AuNSSi (#4) | r2SCAN+rVV10 | D_calc 7.33 g/cm^3 | ΔE vs. competing phases 172 meV atom⁻¹ | atomisation energy per atom 4.70 eV/atom
Sc-Mg-Fe-Ni compound Sc4MgFe2Ni (#139) | r2SCAN | magnetization M 0.3 μB per atom